Simulation summary

Calculations on the reaction [C6H6N]* + HfCp2Me2 → Me* + [C6H6N]Hf(C5H5)2Me* (HfCp2Me2 = bis(cyclopentadienyl)dimethylhafnium) at a full inhibitor layer of aniline (bound by aniline → C6H6N* + ½ H2; 1.9 per nm²), less one molecule per cell, on clean Ru(0001) surface (1.57 nm² supercell, gas pressure 10 Pa) with transition-state theory on r2SCAN+rVV10 (remark: not checked against measurements; from a constrained structure, not a true saddle; with estimated vibrations) yield a log10(A / s⁻¹) for the reaction from the adsorbed state at 250 °C of 13.1 and a log10 k$_{fwd}$ (k$_{fwd}$ in s⁻¹, adsorbed reactant) at 250 °C of 4.8.

Calculations on the reaction Hf(MeCp)2Me(OMe) → Hf(MeCp)2(OMe)* + Me* (opening one of the surface's Si-O bonds; Hf(MeCp)2Me(OMe) = methoxo(methyl)bis(methylcyclopentadienyl)hafnium) on dehydrated a-SiO$_{2}$ (1.4 free OH nm⁻², strained and exposed Si) (1.45 nm² supercell, gas pressure 10 Pa) with transition-state theory on r2SCAN+rVV10 (remark: this method missed its lab check on sticking probabilities; a higher saddle may lie on the way; one patch of a glass that a learned potential made; the slab has a lower form) yield an Arrhenius activation energy at 250 °C, relative to the adsorbed state of 0.82 eV, a log10(A / s⁻¹) for the reaction from the adsorbed state at 250 °C of 12.9, a log10 k$_{fwd}$ (k$_{fwd}$ in s⁻¹, adsorbed reactant) at 250 °C of 5.0, a common logarithm of the rate coefficient for the reverse process (per second) at 250 °C of -9.1 and a log10 of the reaction probability at 250 °C of 0.0.

Calculations on the reaction Mo(cht)(CO)2* + H2 → MoH(CO)2(cht·H)* on amorphous HfO2 with 6.7 OH per nm², carrying the product of Mo(cht)(CO)3 → Mo(cht)(CO)2* + CO (1.19 nm² cell, gas at 10 Pa) with transition-state theory on optB88-vdW//r2SCAN+rVV10 (remark: not checked against measurements; a barrierless path may exist; a lower path may exist; one patch of a glass that a learned potential made; the precursor's own reaction is doubtful; the reference surface relaxed to a lower form; the saddle may be that of another motion; the surface rearranged as it relaxed) yield a log10 k$_{fwd}$ (k$_{fwd}$ in s⁻¹, adsorbed reactant) at 250 °C of -2.3.

Calculations on the reaction Ru(chd)(CO)2* + H2 → Ru(chd)(CO)(H2)* + CO on amorphous MoO3 with 4.1 OH per nm² (a model of molybdenum's native oxide), carrying the product of Ru(chd)(CO)3 → Ru(chd)(CO)2* + CO (1.46 nm² cell, gas at 10 Pa) with transition-state theory on HSE06-D3(BJ)//r2SCAN+rVV10 (remark: not checked against measurements; an approximate top, which may be no true saddle; its electronic state is in doubt; one patch of a glass that a learned potential made; the precursor's own reaction is doubtful; with estimated vibrations) yield a log10 k$_{fwd}$ (k$_{fwd}$ in s⁻¹, adsorbed reactant) at 250 °C of -2.0.

With transition-state theory on optB88-vdW//r2SCAN+rVV10, we obtain for the reaction [C2H6N]* + Ru(acac)2(CO)2 → [C2H6N]Ru(acac)2(CO)* + CO (Ru(acac)2(CO)2 = bis(acetylacetonato)dicarbonylruthenium) at a full inhibitor layer of bis(dimethylamino)dimethylsilane (bound by SiMe2(NMe2)2 → SiC4H12N* + C2H6N*; 1.1 per nm²) on bare TiN(100) slab (1.78 nm² supercell, gas pressure 10 Pa) (remark: not checked against measurements; a structure isn't fully relaxed; from a constrained structure, not a true saddle; the true top may be higher; with estimated vibrations) a base-10 logarithm of the per-site net rate in s⁻¹ at 150 °C, assuming no competing reactions of -18.8, a base-10 logarithm of the per-site net rate in s⁻¹ at 250 °C, assuming no competing reactions of -16.2 and a base-10 logarithm of the per-site net rate in s⁻¹ at 350 °C, assuming no competing reactions of -14.4.

Calculations on MoF6 adsorbed on a full inhibitor layer of butanal (bound by butanal → C4H7O* + ½ H2; 4.0 per nm²), less one molecule per cell, on bare W(110) (1.48 nm² cell) with optB88-vdW//r2SCAN+rVV10 (remark: not checked against measurements) yield a molecular adsorption energy (negative if bound) of -2.89 eV.

Calculations on RuO4 adsorbed on clean Cu(110) surface (1.08 nm² supercell) with r2SCAN+rVV10 yield a change in the surface-normal dipole moment per cell on adsorption, positive if its positive end is on the vacuum side of -0.44 e Å, a change in work function upon adsorption of 0.67 eV, a shift in the adsorption energy due to zero-point vibrations of -0.02 eV and a harmonic adsorption entropy at 250 °C and 1 bar of -179 J/(mol K).

Calculations on the reaction Ru(cymene)(chd) → Ru(cymene)* + chd (Ru(cymene)(chd) = (1,3-cyclohexadiene)(p-cymene)ruthenium) on a-Si$_{3}$N$_{4}$ with an areal density of 4.3 per nm² for NH$_{2}$ and 4.3 per nm² for NH (1.16 nm² supercell, gas pressure 10 Pa) with transition-state theory on HSE06-D3(BJ)//r2SCAN+rVV10 (remark: r2SCAN+rVV10 missed its lab check on sticking probabilities; a lower path may exist; its edge-sharing tetrahedra may be unusually reactive; one patch of a glass that a learned potential made; the slab has a lower form) yield a base-10 logarithm of the per-site net rate in s⁻¹ at 150 °C, assuming no competing reactions of -25.5 and a base-10 logarithm of the per-site net rate in s⁻¹ at 250 °C, assuming no competing reactions of -21.0.

Calculations on the reaction MoCl5 → MoCl4* + Cl* at a full inhibitor layer of 1,3-diisopropylimidazol-2-ylidene (bound by IiPr → C9H15N2* + ½ H2; 2.0 per nm²) on clean Mo(110) surface (1.54 nm² supercell) with optB88-vdW//r2SCAN+rVV10 (remark: not checked against measurements; from a constrained structure, not a true saddle; the reference layer relaxed to a lower form) yield a ΔE$_{TS}$ (vs. separated reactants) of -2.14 eV.